{"compound": "Si44N62H26 model of a-SiN:H with 20% hydrogen content", "system": "reaction Si-H + HBr → Si-Br + H2 of one molecule with one Si-H bond, for a single site chosen for its low-energy product, bond length 1.48 Å, the Si under attack bound to 1 H and 3 N and the departing H to 1 Si", "method": "transition-state theory on r2SCAN+rVV10", "remark": "not checked against measurements; the glass is a bond-switching model; may be several orders of magnitude too high; no tunnelling or back reaction", "log10(k/s⁻¹) at 25 °C, with the molecule already next to the bond": -14.3, "log10 of the reaction rate per bond in s⁻¹ at 25 °C, in equilibrium with the gas at 1 bar": -14.3}
{"compound": "gas-phase conversion of Nb(CH3)3Cl2 to Nb(SiH3)(CH3)3Cl via silylation by Si2H6 with release of SiH3Cl", "method": "ωB97X-D3(BJ)", "length of the first reactant's niobium–chlorine bond undergoing reaction [Å]": 2.32, "MBO of the reacting Nb–Cl bond in reactant 1": 1.15, "Hirshfeld charge of Nb in the first reactant [e]": 0.79, "length of the reacting Si–Si bond in the second reactant [Å]": 2.33, "Mayer bond order of the reacting Si–Si bond in the second reactant": 0.95, "q(Si) (Hirshfeld, reacting atom of reactant 2) [e]": 0.2}
{"compound": "Mg–As pair (neutral atoms, isolated)", "system": "pair potential normalized to the Coulomb repulsion of the bare nuclei, lowest electronic state obtained", "method": "scalar-relativistic r2SCAN", "remark": "not checked against measurements", "screening function at an interatomic distance of 0.2 Å": 0.266, "screening function at an interatomic distance of 0.25 Å": 0.210, "screening function at an interatomic distance of 0.3 Å": 0.165, "screening function at an interatomic distance of 0.35 Å": 0.130, "screening function at an interatomic distance of 0.4 Å": 0.104, "screening function at an interatomic distance of 0.45 Å": 0.0847}
{"compound": "alpha-Al2O3", "space_group": "R-3c, rhombohedral", "system": "Al-site Mg, Q = +1, S = 1, ~C1", "method": "HSE06", "summed spin population Σρ(Al) [electrons]": -0.04, "summed spin population Σρ(Mg) [electrons]": 0.01, "summed spin population Σρ(O) [electrons]": 2.04}
{"compound": "surface reaction CH3C(C)C(C)CH3(ads) + O(ads) → CH3C(C)C(C)CH2(ads) + OH(ads) on Ru(0001)", "method": "RPBE//rev-vdW-DF2", "activation barrier from reactants adsorbed at infinite separation [eV]": 1.57}
{"compound": "Zr2Si", "space_group": "I4/mcm", "system": "Zr on Si's site", "method": "r²SCAN", "point-defect relaxation volume from a 96-site supercell calculation [Å^3]": 11.4}
{"compound": "SiOC(CH3)(CHC(CH3)(O)) adsorbed on Ir(211)", "method": "rev-vdW-DF2", "nearest surface Ir distance from adsorbate C [Å]": 2.16, "nearest surface Ir distance from adsorbate O [Å]": 2.01, "nearest surface Ir distance from adsorbate Si [Å]": 2.38, "longest C-C bond length in the adsorbate [Å]": 1.53, "maximum C-O bond length within the adsorbate [Å]": 1.45, "O–Si bond distance in the adsorbate [Å]": 1.67}
{"compound": "polar orthorhombic (Pca21) ZrO2 with Y on 12.5% of the cation sites and compensating vacancies on 3.12% of the O sites", "system": "stress-free, one quasi-random Zr28Y4O62 cell", "method": "LDA", "remark": "not checked against measurements; a more distorted form of the stress-free polar phase is lower", "bulk modulus (Voigt–Reuss–Hill average) [GPa]": 217, "G_VRH [GPa]": 88}
{"compound": "sphalerite-structure ZnO:Mg (25 at.% of cations)", "system": "unstressed, disorder represented by a single Zn36Mg12O48 quasirandom cell", "method": "HSE06 on r2SCAN+rVV10 geometries", "remark": "not checked against measurements", "ΔEv relative to wurtzite (anion alignment) [eV]": 0.03, "CBM offset from the wurtzite phase with alignment at the anions [eV]": -0.12}
{"compound": "Rh3YSi2", "space_group": "P6/mmm, hexagonal", "system": "r2SCAN-relaxed structure", "method": "LAK + Boltzmann transport with a constant relaxation time", "remark": "the same calculation in r2SCAN missed its lab check on Hall coefficients for a constant mean free path; so anisotropic that a polycrystal's value can lie far from the mean", "initial slope dρ_H/dB of the ordinary Hall resistivity for B ∥ a at 295 K (negative if electron-like) [×10⁻¹⁰ m³/C]": 1.29, "RH (ordinary, B → 0, B ∥ c, T = 295 K, negative if electron-like) [×10⁻¹⁰ m³/C]": -7.59, "ordinary Hall coefficient R0 in the weak-field limit at 295 K, averaged over directions (negative for electron-like carriers) [×10⁻¹⁰ m³/C]": -1.67}
{"compound": "non-crystalline In–Ga–Zn oxide with [In]:[Ga]:[Zn] = 2:1:2", "system": "In atom (with a share of the trapped electrons; neighbours O at 2.08, 2.12, 2.25 and 2.31 Å; nearest metal In at 2.93 Å; 2.76 Å from the defect) at interstitial H (charge -1; as a hydroxyl; nearest metals Zn at 2.4 Å, Ga at 2.5 Å, Ga at 2.6 Å, In at 2.8 Å and Ga at 2.8 Å)", "method": "LAK on r2SCAN geometries", "remark": "such values missed their lab check, which had only other elements; a learned potential made the glass; the structure isn't a minimum in HSE06; it may ionize in a larger cell; metals trap two of the electrons, and in HSE06 such forms are almost never as stable as charge +1; includes a lasting rearrangement of the glass; the sign means little, as η is near 1", "quadrupole coupling constant C_Q of ¹¹⁵In [MHz]": 211, "η (EFG)": 0.90}
{"compound": "polar orthorhombic (space group No. 29) Hf0.5Zr0.5O2 co-substituted with La (3.12% of cation sites) and Gd (3.12% of cation sites) plus compensating O-site vacancies (1.56% of O sites)", "system": "unstressed, disorder represented by a single Hf15Zr15LaGdO63 quasirandom cell", "method": "LDA", "remark": "not checked against measurements", "a-axis length [Å]": 5.216, "b-axis lattice parameter [Å]": 5.015, "c-axis length [Å]": 5.049}
{"compound": "RhSi", "space_group": "P213", "system": "off-center O on Rh's site", "method": "r2SCAN + defect scattering theory", "remark": "not checked against measurements; only the initial slope, as a whole at.% may add far less", "dρ_0/dc (c → 0) [μΩ cm per at.%]": 388}
{"compound": "the aqueous cleavage of the Si-C bond of Si(CH2SiH3)(OH)2-CH2SiH3 (a cluster model of SiC or SiCO) by HF", "system": "3 further explicit waters, etchant at 1 mol/L, dissociative path", "method": "r2SCAN-D4/SMD//B3LYP-D4", "remark": "this method missed its lab check; the change with temperature is unreliable", "log10(k_Eyring/s⁻¹) per bond at 80 °C with 1 mol/L etchant": -8.1}
{"compound": "Si vacancy near the interface of pseudomorphic Si0.75Ge0.25 on Si(001)", "system": "Si side of interface 1, 7.5 Å in, site bound to 4 Si", "method": "TASK", "remark": "one site in one model; shallow levels aren't counted", "stable charge state at the VBM of Si0.75Ge0.25 [e]": 0.00, "q (EF at Si0.75Ge0.25 CBM) [e]": -2}
{"compound": "bare Mo(110) surface", "system": "MoCl5 adsorbed on a full inhibitor layer of 3-hexyne (bound by hexyne → C6H9* + ½ H2; 3.3 per nm²), less one molecule per cell,, 1.54 nm² periodic slab model", "method": "transition-state theory on r2SCAN+rVV10", "remark": "not checked against measurements; with estimated vibrations", "Arrhenius desorption activation energy of the intact molecule at 400 °C [eV]": 4.93, "log10(A_des / s⁻¹) for molecular desorption at 400 °C": 18.1, "common logarithm of k_des in s⁻¹ for the molecularly adsorbed species leaving intact at 250 °C": -29.5, "common logarithm of k_des in s⁻¹ for the molecularly adsorbed species leaving intact at 400 °C": -18.9, "common logarithm of k_des in s⁻¹ for the molecularly adsorbed species leaving intact at 550 °C": -12.2}
{"compound": "the aqueous oxidation of the Si-C bond of Si(OSiH3)3-CH3 (a cluster model of a low-k organosilicate) by H2O2", "system": "3 further explicit waters, etchant at 1 mol/L, an alternative to the lowest path found, one-step oxidation", "method": "LC-ωPBE-D3(BJ)/SMD//B3LYP-D4", "remark": "this method missed its lab check", "Δ‡G at 25 °C (greatest increase from the reactants or any preceding local minimum) [kJ/mol]": 197.5}
{"compound": "F/Si(100)-(2×1) with F-Si-Si-F dimers", "system": "etch step (*Si)SnF3 + F2(g) → *SiF + SnF4(g) (F2 breaking the last Sn-Si back bond; once the site has reacted with 2 F2; Sn in place of the reacting Si atom), lateral cell size: 1.18 nm²", "method": "r2SCAN+rVV10", "remark": "not checked against measurements; may include the relief of strain in an etched pit", "E(separated products) − E(separated reactants) [eV]": -5.51}
{"compound": "substitutional nitrogen impurity (N_O) in amorphous InGaZnO4", "system": "fourfold O site in the pristine host with Ga at 1.92 Å and Zn at 1.94, 1.99 and 2.06 Å, EF = EC, ½N2 and ½O2 as references", "method": "HSE06 (relaxed in HSE06)", "remark": "a learned potential made the glass; not checked against measurements, and a related check on crystals missed; one site in one model", "formation energy at charge +1 [eV]": 5.98, "formation energy at charge 0 [eV]": 4.91, "formation energy at charge -1 [eV]": 3.53}
{"compound": "non-crystalline In–Ga–Zn oxide with [In]:[Ga]:[Zn] = 3:2:1", "system": "In atom (neighbours O at 2.15, 2.15, 2.15 and 2.31 Å; H at 2.19 Å; nearest metal Ga at 2.89 Å; 1.83 Å from the defect) at an O vacancy holding one H (charge 0; as H on metal; the missing O was bonded to 1 In, 2 Ga and 1 Zn; nearest metals In at 1.8 Å, Ga at 2.0 Å, Zn at 2.2 Å, Ga at 2.5 Å and Ga at 3.5 Å)", "method": "r²SCAN", "remark": "not checked against measurements; a learned potential made the glass; it may ionize in a larger cell; this method's Ga and In couplings were 30 to 70% too small in two measured radicals; the isotropic part lacks core polarization; this form is never the stable one in HSE06", "A_iso(¹¹⁵In) [MHz]": 1286, "A_min(¹¹⁵In) (hyperfine principal value of smallest magnitude) [MHz]": 1239, "¹¹⁵In A-tensor principal value (middle by absolute value) [MHz]": 1245, "largest-magnitude principal value of the ¹¹⁵In hyperfine tensor [MHz]": 1373}
{"compound": "Li–Cd pair (neutral atoms, isolated)", "system": "b = 0 trajectory on the lowest electronic state found, as a function of relative translational energy", "method": "scalar-relativistic CCSD(T)", "remark": "not checked against measurements", "r_min at 1000 eV [Å]": 0.3279, "r_min at 3000 eV [Å]": 0.1952}
{"compound": "Cl-atom loss on electron ionization of gaseous FeCl2 (products: FeCl⁺ + Cl + 2 e⁻)", "method": "r2SCAN-D4//ωB97X-D3(BJ)", "remark": "not checked against measurements", "reaction threshold energy from thermochemistry at 0 K [eV]": 12.71}
{"compound": "ScAl3", "space_group": "Pm-3m, cubic", "system": "bound I–vacancy pair, with the vacancy on the Al site,", "method": "r²SCAN", "remark": "not checked against measurements; the small cell strains the interstitial, raising its energy", "log₁₀(N_vac/N_host) for a trapped I fraction of 0.5 at T = 100 °C": -53.8, "log₁₀(N_vac/N_host) for a trapped I fraction of 0.5 at T = 400 °C": -29.8, "log₁₀(N_vac/N_host) for a trapped I fraction of 0.5 at T = 800 °C": -18.7}
{"compound": "amorphous In-Ga-Zn oxide (In:Ga:Zn = 1:1:4)", "system": "O atom (bonded to 1 In, 1 Ga and 2 Zn; 2.80 Å from the defect) at an O vacancy (charge +2; the missing O was bonded to 1 In, 1 Ga and 1 Zn; nearest metals In at 2.2 Å, Zn at 2.3 Å, Ga at 2.8 Å, Zn at 3.1 Å and Zn at 3.4 Å)", "method": "r²SCAN", "remark": "such values missed their lab check; a learned potential made the glass", "¹⁷O quadrupolar coupling constant C_Q [MHz]": 2.51, "η (EFG)": 0.17}
{"compound": "gas-phase dissociation InH(NMe2)2 → InH(NMe2) + NMe2", "method": "PBE0-D3(BJ)//ωB97X-D3(BJ)", "remark": "not checked against measurements", "bond strength (BDE, 0 K) [eV]": 2.33}
{"compound": "single Mo adatom on 1 ML pseudomorphic Co/Cu(111)", "method": "PBEsol", "remark": "the same calculation in r2SCAN+rVV10 missed its lab check on metal adatoms; the added element's arrangement is assumed", "adatom adsorption energy E_ads (gas-phase atom as zero, negative if bound) [eV]": -5.833}
{"compound": "β-Si3N4(0001) with a mixed termination of 6.0 NH2 nm⁻² and 6.0 NH nm⁻²", "system": "etch step (*N)2(*NH)SiF + PF5(g) → (*N)2SiF2···*NH(PF4) (PF5 adding across the Si-N back bond (to *NH)), lateral cell size: 1.50 nm²", "method": "rev-vdW-DF2//r2SCAN+rVV10", "remark": "r2SCAN+rVV10 missed its lab check on barriers; a higher saddle may lie on the way; other bonds change too; the saddle covers only a later part of the step; the saddle covers only part of the step", "back-reaction barrier [eV]": 0.13}
{"compound": "V_O in amorphous In-Ga-Zn-O (In:Ga:Zn = 3:1:1 at. ratio)", "system": "mean value over samples", "method": "HSE06 (relaxed in HSE06) + transition-state theory with r2SCAN prefactors", "remark": "a learned potential made the glass; not checked against measurements", "base-10 logarithm of the defect diffusivity in cm²/s at 100 °C in the +2 charge state": -19.1, "base-10 logarithm of the defect diffusivity in cm²/s at 200 °C in the +2 charge state": -15.3, "base-10 logarithm of the defect diffusivity in cm²/s at 300 °C in the +2 charge state": -12.9, "base-10 logarithm of the defect diffusivity in cm²/s at 400 °C in the +2 charge state": -11.2}
{"compound": "amorphous SiO2 with 4.1×10¹⁴ OH/cm²", "system": "reaction O-H* + Ru(EtCp)2 → O-Ru(EtCp)* + EtCpH (Ru(EtCp)2 = bis(ethylcyclopentadienyl)ruthenium) at a full inhibitor layer of (dimethylamino)trimethylsilane (bound by SiMe3(NMe2) + H* → SiC3H9* + C2H7N; 2.8 per nm²), 1.45 nm² surface unit cell, gas-phase pressure of 10 Pa", "method": "transition-state theory on optB88-vdW//r2SCAN+rVV10", "remark": "not checked against measurements; a higher saddle may lie on the way; an unconfirmed saddle; one patch of a glass that a learned potential made; the slab has a lower form; with estimated vibrations", "base-10 logarithm of the per-site net rate in s⁻¹ at 150 °C, assuming no competing reactions": -42.3, "base-10 logarithm of the per-site net rate in s⁻¹ at 250 °C, assuming no competing reactions": -34.9, "base-10 logarithm of the per-site net rate in s⁻¹ at 350 °C, assuming no competing reactions": -29.8}
{"compound": "the gas-phase ion-pair formation e⁻ + S(OH)(OiPr) → S(OH)⁻ + OiPr⁺ (rearranged) + e⁻", "method": "ωB97M-V//ωB97X-D3(BJ)", "remark": "not checked against measurements", "reaction threshold energy from thermochemistry at 0 K [eV]": 6.81}
{"compound": "HfO2 (polar orthorhombic, No. 29) doped with Y on 6.25% of cation sites and F on 3.12% of anion sites", "system": "unstressed, disorder represented by a single Hf30Y2O62F2 quasirandom cell", "method": "PBEsol", "remark": "not checked against measurements", "bulk modulus (Voigt–Reuss–Hill average) [GPa]": 214, "G_VRH [GPa]": 108}
{"compound": "amorphous InZnO_x (In/Zn = 1/3)", "system": "O atom (neighbours Zn at 1.95 Å (which has 4 O), Zn at 1.98 Å (4 O), In at 2.19 Å (6 O), Zn at 2.30 Å (4 O); 2.65 Å from the defect) at interstitial H (charge -1; as H on metal; nearest metals Zn at 1.6 Å, Zn at 1.8 Å, Zn at 1.8 Å, Zn at 2.5 Å and Zn at 3.3 Å)", "method": "LAK ΔSCF on r2SCAN geometries", "remark": "not checked against measurements; a learned potential made the glass; usually not the lowest form at this charge; without the cell's charged background, about 0.2 eV higher per unit of positive charge", "O 1s XPS binding energy shift vs. the mean over O atoms in the defect-free film [eV]": -0.73}